DFT results

Compound	System	Functional	Remark	Result
an isolated pair of neutral Ca and Sc atoms	lowest electronic state found, classical scattering by the repulsive part of the potential, Ca striking Sc at rest, by laboratory energy	scalar-relativistic r²SCAN	not checked against measurements	nuclear stopping cross section per target atom at a projectile energy of 189 eV 328 eV Å²; nuclear stopping cross section per target atom at a projectile energy of 567 eV 557 eV Å²; nuclear stopping cross section per target atom at a projectile energy of 1891 eV 908 eV Å²; nuclear stopping cross section per target atom at a projectile energy of 5674 eV 1230 eV Å²
neutral Mo atom interacting with a neutral I atom in vacuum	lowest state found, repulsive part of V(R), classical collision of moving Mo with stationary I, lab-frame projectile energy	scalar-relativistic r²SCAN	not checked against measurements	nuclear stopping cross section per target atom at a projectile energy of 176 eV 490 eV Å²; nuclear stopping cross section per target atom at a projectile energy of 527 eV 919 eV Å²; nuclear stopping cross section per target atom at a projectile energy of 1756 eV 1670 eV Å²; nuclear stopping cross section per target atom at a projectile energy of 5268 eV 2700 eV Å²
neutral Cl atom interacting with a neutral Hg atom in vacuum	lowest state found, repulsive part of V(R), classical collision of moving Hg with stationary Cl, lab-frame projectile energy	scalar-relativistic r²SCAN	not checked against measurements	nuclear stopping cross section per target atom at a projectile energy of 666 eV 741 eV Å²; nuclear stopping cross section per target atom at a projectile energy of 1998 eV 1380 eV Å²; nuclear stopping cross section per target atom at a projectile energy of 6658 eV 2520 eV Å²; nuclear stopping cross section per target atom at a projectile energy of 19975 eV 3870 eV Å²
neutral P atom interacting with a neutral Ni atom in vacuum	lowest state found, repulsive part of V(R), classical collision of moving P with stationary Ni, lab-frame projectile energy	scalar-relativistic r²SCAN	not checked against measurements	nuclear stopping cross section per target atom at a projectile energy of 153 eV 194 eV Å²; nuclear stopping cross section per target atom at a projectile energy of 458 eV 361 eV Å²; nuclear stopping cross section per target atom at a projectile energy of 1528 eV 617 eV Å²; nuclear stopping cross section per target atom at a projectile energy of 4583 eV 866 eV Å²
neutral La atom interacting with a neutral Hg atom in vacuum	lowest state found, repulsive part of V(R), classical collision of moving Hg with stationary La, lab-frame projectile energy	scalar-relativistic r²SCAN	not checked against measurements	nuclear stopping cross section per target atom at a projectile energy of 244 eV 707 eV Å²; nuclear stopping cross section per target atom at a projectile energy of 733 eV 1390 eV Å²; nuclear stopping cross section per target atom at a projectile energy of 2444 eV 2730 eV Å²; nuclear stopping cross section per target atom at a projectile energy of 7332 eV 4620 eV Å²
neutral F atom interacting with a neutral Ir atom in vacuum	lowest state found, repulsive part of V(R), classical collision of moving Ir with stationary F, lab-frame projectile energy	scalar-relativistic r²SCAN	not checked against measurements	nuclear stopping cross section per target atom at a projectile energy of 1112 eV 548 eV Å²; nuclear stopping cross section per target atom at a projectile energy of 3335 eV 1020 eV Å²; nuclear stopping cross section per target atom at a projectile energy of 11118 eV 1820 eV Å²; nuclear stopping cross section per target atom at a projectile energy of 33353 eV 2710 eV Å²
neutral Ar atom interacting with a neutral Tl atom in vacuum	lowest state found, repulsive part of V(R), classical collision of moving Ar with stationary Tl, lab-frame projectile energy	scalar-relativistic r²SCAN	not checked against measurements	nuclear stopping cross section per target atom at a projectile energy of 120 eV 156 eV Å²; nuclear stopping cross section per target atom at a projectile energy of 359 eV 282 eV Å²; nuclear stopping cross section per target atom at a projectile energy of 1195 eV 505 eV Å²; nuclear stopping cross section per target atom at a projectile energy of 3586 eV 778 eV Å²
neutral Ti atom interacting with a neutral Cd atom in vacuum	lowest state found, repulsive part of V(R), classical collision of moving Cd with stationary Ti, lab-frame projectile energy	scalar-relativistic r²SCAN	not checked against measurements	nuclear stopping cross section per target atom at a projectile energy of 335 eV 601 eV Å²; nuclear stopping cross section per target atom at a projectile energy of 1005 eV 1090 eV Å²; nuclear stopping cross section per target atom at a projectile energy of 3348 eV 1960 eV Å²; nuclear stopping cross section per target atom at a projectile energy of 10045 eV 3020 eV Å²
an isolated pair of neutral Zn and Se atoms	lowest electronic state found, classical scattering by the repulsive part of the potential, Se striking Zn at rest, by laboratory energy	scalar-relativistic r²SCAN	not checked against measurements	nuclear stopping cross section per target atom at a projectile energy of 221 eV 401 eV Å²; nuclear stopping cross section per target atom at a projectile energy of 662 eV 767 eV Å²; nuclear stopping cross section per target atom at a projectile energy of 2208 eV 1450 eV Å²; nuclear stopping cross section per target atom at a projectile energy of 6624 eV 2230 eV Å²
neutral V atom interacting with a neutral Hf atom in vacuum	lowest state found, repulsive part of V(R), classical collision of moving V with stationary Hf, lab-frame projectile energy	scalar-relativistic r²SCAN	not checked against measurements	nuclear stopping cross section per target atom at a projectile energy of 129 eV 173 eV Å²; nuclear stopping cross section per target atom at a projectile energy of 386 eV 339 eV Å²; nuclear stopping cross section per target atom at a projectile energy of 1285 eV 651 eV Å²; nuclear stopping cross section per target atom at a projectile energy of 3856 eV 1060 eV Å²
neutral Nb atom interacting with a neutral Pt atom in vacuum	lowest state found, repulsive part of V(R), classical collision of moving Nb with stationary Pt, lab-frame projectile energy	scalar-relativistic r²SCAN	not checked against measurements	nuclear stopping cross section per target atom at a projectile energy of 148 eV 318 eV Å²; nuclear stopping cross section per target atom at a projectile energy of 443 eV 645 eV Å²; nuclear stopping cross section per target atom at a projectile energy of 1476 eV 1280 eV Å²; nuclear stopping cross section per target atom at a projectile energy of 4429 eV 2140 eV Å²
an isolated pair of neutral Cl and Ca atoms	lowest electronic state found, classical scattering by the repulsive part of the potential, Ca striking Cl at rest, by laboratory energy	scalar-relativistic r²SCAN	not checked against measurements	nuclear stopping cross section per target atom at a projectile energy of 213 eV 371 eV Å²; nuclear stopping cross section per target atom at a projectile energy of 639 eV 638 eV Å²; nuclear stopping cross section per target atom at a projectile energy of 2131 eV 955 eV Å²; nuclear stopping cross section per target atom at a projectile energy of 6392 eV 1240 eV Å²